DFT results

| formula | symmetry | case | functional | remark | surface energy [J/m²] |
|---|---|---|---|---|---|
| Rh2B | Pnma | (010) surface, 5.7 Å film | HISS+SOC | doubtful: it includes the strain energy of another functional's geometry | 1.96 |
| orthorhombic Ca-Rh-Zn compound CaRhZn | #62 | (010) surface, t_film = 6.6 Å | r²SCAN | - | 1.09 |
| Rb2LiRhBr6 | P-3m1 | (11-20) surface, 10.9 Å film | SevenNet-l3i5+D3(BJ) (machine-learned potential) | - | 0.24 |
| orthorhombic zirconium manganese phosphide (ZrMnP) | #62 | (010) surface, t_film = 3.6 Å | r²SCAN | doubtful | 2.01 |
| orthorhombic La-Ru-Ir compound La4RuIr | #65 | (100) surface, t_film = 14.1 Å | GGA-PBEsol | - | 0.77 |
| orthorhombic W-Pt compound WPt3 | #59 | (100) surface, t_film = 9.1 Å | optB88-vdW | doubtful: it includes the strain energy of another functional's geometry | 2.16 |
| tetragonal hafnium chromium nitride (Hf2CrN3) | #139 | (001) surface, t_film = 6.6 Å | MS-B86bl | doubtful: it includes the strain energy of another functional's geometry | 0.99 |
| trigonal scandium zirconium nitride (Sc2ZrN3) | #164 | (10-10) surface, t_film = 5.5 Å | optB88-vdW | doubtful: it includes the strain energy of another functional's geometry | 3.05 |
| orthorhombic Rh-Sn compound Rh5Sn | #65 | (010) surface, t_film = 11.6 Å | GGA-PBEsol | - | 2.84 |
| orthorhombic hafnium zirconium iridium nitride (Hf2ZrIrN) | #63 | (110) surface, t_film = 12.4 Å | r²SCAN | - | 2.22 |
| orthorhombic Rb5ClI4 | #71 | (001) surface, t_film = 12.7 Å | PET-OMat-S (machine-learned potential) | - | 0.16 |
| tetragonal Sc-Ag-Cu compound Sc4AgCu | #123 | (110) surface, t_film = 9.1 Å | HISS | doubtful: it includes the strain energy of another functional's geometry | 1.23 |
| tetragonal scandium tin oxide (Sc2SnO2) | #139 | (100) surface, t_film = 3.6 Å | HSE | doubtful: it includes the strain energy of another functional's geometry | 0.90 |
| TaRh2Ni | I4/mmm | (100) surface, 3.9 Å film | r²SCAN | - | 2.54 |
| tetragonal strontium calcium titanium oxide (SrCaTi2O6) | #121 | (100) surface, t_film = 5.4 Å | r²SCAN | - | 1.02 |
| tetragonal Li2RaGeSe4 | #121 | (100) surface, t_film = 3.5 Å | MS0 | doubtful: it includes the strain energy of another functional's geometry | 0.38 |